DFT results

Task: estimate the RPBE result for a CuCdAuSiSe2S2(100) slab (No. 4).
Answer: adsorption energy of H by RPBE 1.09 eV

Q: What does r²SCAN give for Ta5Al3B (No. 193)?
A: The volume is 15.6 Å³ per atom.

Task: estimate the r²SCAN+rVV10 result for CuInTeS (No. 24).
Answer: shear modulus 23 GPa and Young's modulus 61 GPa

Task: estimate the r²SCAN result for a NaSi(001) slab (No. 15).
Answer: surface energy 0.35 J/m²

Task: estimate the r²SCAN result for the (190) surface of Tb2Zn2Ga3 (Cmcm).
Answer: work function 4.07 eV

Q: What does r²SCAN, harmonic give for Gd3Co2Ge7 (Cmmm)?
A: The lowest optical phonon at Γ (negative if imaginary) by r2SCAN is 43 cm⁻¹, the highest phonon at Γ without the LO shift by r2SCAN is 302 cm⁻¹, the lowest phonon among the waves that double the cell (negative if imaginary) by r2SCAN is -78 cm⁻¹, the most imaginary phonon (negative, or 0 if there is none) by r2SCAN is -78 cm⁻¹ and the top of the phonon spectrum by r2SCAN is 307 cm⁻¹.

Task: estimate the r²SCAN result for Co2Ge3 (No. 15).
Answer: volume 14.7 Å³ per atom

Q: What does r²SCAN give for hexagonal BaTiO3 (P63/mmc) (remark: with most of the surface rearranged)?
A: The elongation of the equilibrium shape is 1, the flatness of the equilibrium shape is 1.06, the mean surface energy of the equilibrium shape is 1.06 J/m² and the formation energy of a 5 nm particle is -3.282 eV per atom.

Q: What does r²SCAN, without spin-orbit coupling, at 300 K give for Ca2Cu2HfS5 (C2/m)?
A: The density-of-states mass of the electrons is 0.67 mₑ and the density-of-states mass of the holes is 1.12 mₑ.

Task: estimate the r²SCAN+rVV10 result for SrHfSb2 (R-3m).
Answer: density 7.14 g/cm³, energy above competing phases -23 meV/atom, cohesive energy 4.48 eV/atom and states at Fermi level 0.17 per eV per atom

Q: What does r²SCAN+rVV10 give for hardystonite (Ca2ZnSi2O7)?
A: The density-of-states mass of the electrons is 0.48 mₑ, the density-of-states mass of the holes is 4.27 mₑ, the electrons' least distance to the next band, among the states near their edge is 1.58 eV, the electron mass in the lightest direction is 0.46 mₑ, the electron mass in the heaviest direction is 0.55 mₑ and the distance from the electrons' edge to the other spin's is 0.00 eV.

Q: What does HSE06, as a correction to r²SCAN+rVV10 give for a MgGa2SiN4(110) slab (No. 121) (remark: from the mean of two faces 0.9 eV apart)?
A: The ionisation energy by HSE06 is 6.58 eV and the electron affinity by HSE06 is 2.53 eV.

Task: estimate the r²SCAN result for the (100) surface of ThPt2Zn4 (P42/mnm).
Answer: surface energy 1.32 J/m²

Task: estimate the r²SCAN result for BaWTeO5F2 (No. 14).
Answer: electronic permittivity by r2SCAN 3.61

Task: estimate the r²SCAN+rVV10 result for a neutral V(Se) center in TlHg3Se2 (No. 12).
Answer: change of the net moment by a vacancy 0.00 μB

Task: estimate the RPBE result for a Cu2Mo3Se4(010) slab (No. 2) (remark: on (010), next to Mo).
Answer: barrier to splitting gaseous CO2 in RPBE 2.559 eV, energy of CO2's fragments side by side in RPBE 1.97 eV and transition-state energy for splitting CO2 in RPBE 2.56 eV

Task: estimate the derived from HSE06, and from the study of self-trapping (r²SCAN+rVV10, with the carrier's self-interaction removed), with any spin-orbit correction result for Ag(C4H6N2S)(NO3) (P-1).
Answer: calculated band gap, with any spin-orbit shift, less the depth of the self-trapped hole's level 2.39 eV

Q: What does r²SCAN+rVV10 give for Si3C (No. 115)?
A: The shear modulus is 94 GPa and the Young's modulus is 228 GPa.

Task: estimate the r²SCAN+rVV10 result for ordered Ga0.5Al0.5As0.5P0.5 (No. 160).
Answer: bulk modulus 83 GPa

Q: What does r²SCAN give for a Be(i) center in Mg6In2N (No. 123)?
A: The volume that one added Be atom takes up is 28.0 Å³ and the change of the cell's net moment with one Be atom added is 0.00 μB.

Q: What does GGA-PBEsol give for a Ti6GaSn(20-21) slab (No. 187)?
A: The surface energy is 1.92 J/m².

Task: estimate the r²SCAN result for a KNbN2(111) slab (No. 61) (remark: perhaps lowered by a distortion).
Answer: surface energy 1.53 J/m²

Q: What does r²SCAN+rVV10 give for ordered Hg0.125Cd0.875Te (No. 216)?
A: The shear modulus is 14 GPa and the Young's modulus is 37 GPa.

Q: What does RPBE give for a chalcopyrite AgInTe2(110) slab (remark: on (110), C nearest to In, O to In and Te)?
A: The energy of CO2's fragments side by side in RPBE is 2.40 eV.

Task: estimate the r²SCAN+rVV10 result for ordered In0.9375Al0.0625Sb (No. 8).
Answer: net moment 0.00 μB per atom

Q: What does revTPSS give for Zr10Si3Sb3 (No. 189)?
A: The density is 6.88 g/cm³ and the states at Fermi level is 0.63 per eV per atom.

Task: estimate the HSE result for BaSr4Ti5O15 (P4/mmm).
Answer: energy of formation -3.26 eV per atom

Task: estimate the r²SCAN, against HSE06's band edges result for a Bi(Cd) center in Cd3BeS4 (No. 121).
Answer: defect's donor level, below the conduction-band bottom 0.89 eV and defect's deepest level, from the nearer band edge 0.89 eV

Task: estimate the r²SCAN result for TaFe2B2 (No. 127).
Answer: energy of formation -0.08 eV per atom

Q: What does r²SCAN+rVV10 give for Sc4O4S3 (Amm2)?
A: The volume is 14.0 Å³ per atom.

Task: estimate the r²SCAN result for HfZr3C4 (Pm-3m).
Answer: density 8.03 g/cm³, energy above competing phases 4 meV/atom, cohesive energy 7.76 eV/atom and states at Fermi level 0.12 per eV per atom

Task: estimate the rev-vdW-DF2 result for ScSbSe3 (No. 160).
Answer: energy of formation -0.98 eV per atom